Within r2SCAN, the (101) surface of lithium hexafluorostannate (Li2SnF6) (space group P4_2/mnm, no. 136) (F-terminated, with Li beneath, from the bulk band edges) is found to have an electron affinity (EA) of 3.4 eV.
The (01-12) surface of BaPb2(CO3)2F2 (space group R-3m) (ending in F over PbO and C, from the bulk band edges) was studied in HSE06, where its electron affinity (EA) equals 1.6 eV.
The (102) surface of BaNd2CoS5 (space group I4/mcm) (ending in Nd over S, from the bulk band edges) was studied in HSE06 (remark: 4f levels left out), where its electron affinity (EA) equals 3.2 eV.
Within r2SCAN, the stannite copper manganese tin selenide(103) surface (terminated by a half layer of Cu, with Se and Mn beneath, from the bulk band edges) is found to have an electron affinity (EA) of 5.2 eV.
the Ba2GeP2(001) surface (space group P2_1/c, no. 14) (Ge-terminated, with Ba beneath, from the bulk band edges) was studied in r2SCAN+rVV10, where its electron affinity (EA) equals 2.5 eV.
the C8H6Br2CdN4(110) surface (space group Cmcm, no. 63) (H-terminated, with CN (out of CNBr2) and 2 N beneath, from the bulk band edges) was studied in HSE06, where its electron affinity (EA) equals 4.2 eV.
The (11-1) surface of Mg2PdF8 (space group C2/m) (ending in F over F, from the bulk band edges) was studied in HSE06, where its electron affinity (EA) equals 7.4 eV.
the monoclinic copper niobate(001) surface (space group P2_1/c, no. 14) (O-terminated, with 2 O beneath, from the bulk band edges) was studied in HSE06, where its electron affinity (EA) equals 5.2 eV.
Within HSE06, the (001) surface of silver selenate (Ag2SeO4) (space group Fddd, no. 70) (terminated by 2 O, with Ag2Se beneath, from the bulk band edges) is found to have an electron affinity (EA) of 5.3 eV.
Within HSE06, the Ba2ZnF6(101) surface (space group I4/mmm, no. 139) (terminated by a half layer of F, with Ba beneath, from the bulk band edges) is found to have an electron affinity (EA) of 1.0 eV.
Within HSE06, the (100) surface of rubidium auride (RbAu) (space group Pm-3m, no. 221) (terminated by a half layer of Au, with Rb beneath, from the bulk band edges) is found to have an electron affinity (EA) of 4.2 eV.
The (001) surface of NiFeO(PO4) (space group Pnma, no. 62) (terminated by 2 O, with Fe beneath, from the bulk band edges) was studied in r2SCAN+U, where its electron affinity (EA) equals 4.5 eV.
the InGa2Cl7(001) surface (space group Pna2_1, no. 33) (Cl-terminated, with Cl beneath, from the bulk band edges) was studied in HSE06, where its electron affinity (EA) equals 3.3 eV.
Within r2SCAN, the (0001) surface of BaHfV2O8 (space group P-3m1) (ending in half a plane of Ba over O, from the bulk band edges) is found to have an electron affinity (EA) of 2.3 eV.
the Ca2InRhO6(001) surface (space group P2_1/c, no. 14) (O-terminated, with O, InRh, O, O and O beneath, from the bulk band edges) was studied in r2SCAN, where its electron affinity (EA) equals 5.5 eV.
Within HSE06, the (001) surface of BaMgSi (space group Pnma) (ending in Ba over Si, from the bulk band edges) (remark: The ionisation energy lies outside the usual range, so it may be wrong) is found to have an electron affinity (EA) of 0.9 eV.
the Na4Fe2O5(001) surface (space group P2_1/c, no. 14) (terminated by 2 Na, with 2 O beneath, from the bulk band edges) was studied in r2SCAN+U, where its electron affinity (EA) equals 1.2 eV.
the BaCuScSeS2(011) surface (space group Cmcm, no. 63) (Cu-terminated, with SeS beneath, from the bulk band edges) was studied in HSE06, where its electron affinity (EA) equals 3.9 eV.
The (110) surface of tin monoxide (SnO) (space group Cmce, no. 64) (O-terminated, with Sn, pattern: 2 of 2 that end so beneath, from the bulk band edges) was studied in r2SCAN+rVV10, where its electron affinity (EA) equals 3.4 eV. Experimentally, SnO (P4/nmm) has an electron affinity of 3.8 eV (printed film about 4 nm thick, UPS).
The (110) surface of manganese metavanadate (MnV2O6) (space group C2/c, no. 15) (terminated by O (out of VO), with V (out of VO) and 2 O beneath, from the bulk band edges) was studied in r2SCAN+U, where its electron affinity (EA) equals 5.8 eV.
Within r2SCAN, the LaBN2(010) surface (space group P-1, no. 2) (N-terminated, with B beneath, from the bulk band edges) is found to have an electron affinity (EA) of 2.5 eV.
the ordered CuIn0.5Ga0.5Te2(101) surface (space group I-4, no. 82) (Cu-terminated, with Te and Cu beneath, from the bulk band edges) was studied in HSE06, where its electron affinity (EA) equals 3.9 eV.
Within r2SCAN+rVV10, the ordered CuGa0.5Al0.5Te2(103) surface (space group I-42m, no. 121) (terminated by a half layer of Cu, with Te and Al beneath, from the bulk band edges) is found to have an electron affinity (EA) of 4.2 eV.
Within r2SCAN+U, the (110) surface of double perovskite Sr2NiTeO6 (space group C2/m) (ending in half a plane of Ni over O, from the bulk band edges) is found to have an electron affinity (EA) of 2.4 eV.
the grossite calcium dialuminate(110) surface (O-terminated, with Al beneath, from the bulk band edges) was studied in r2SCAN, where its electron affinity (EA) equals 1.7 eV.
The (010) surface of LaRhO3 (space group Pnma) (ending in half a plane of Rh over O, from the bulk band edges) was studied in HSE06, where its electron affinity (EA) equals 4.5 eV.
Within HSE06, the La2MgZnS5(100) surface (space group Cmc2_1, no. 36) (La2MgZnS5-terminated, with La2MgZnS5 beneath, from the bulk band edges) is found to have an electron affinity (EA) of 3.4 eV.
Within HSE06, the CuTi(PO4)2(011) surface (space group P2_1/m, no. 11) (terminated by a half layer of O, with Cu, a half layer of O and P beneath, from the bulk band edges) is found to have an electron affinity (EA) of 5.9 eV.
Within HSE06, the Pb2HgCrO6(010) surface (space group P-1, no. 2) (O-terminated, with O and CrO beneath, from the bulk band edges) is found to have an electron affinity (EA) of 4.1 eV.
The (100) surface of tin sesquisulfide (Sn2S3) (space group P2_1/m, no. 11) (Sn-terminated, with S beneath, from the bulk band edges) was studied in HSE06, where its electron affinity (EA) equals 4.0 eV. Experimentally, Sn2S3 (Pnma) has an electron affinity of 3.56 eV (single crystal, 300 K, XPS and IPES).
Within HSE06, the (010) surface of RbAuSe (space group Cmcm) (ending in Se over Rb, from the bulk band edges) is found to have an electron affinity (EA) of 2.1 eV.
Within r2SCAN+rVV10, the KSn2Br5(102) surface (space group I4/mcm, no. 140) (Sn-terminated, with Br beneath, from the bulk band edges) is found to have an electron affinity (EA) of 3.6 eV.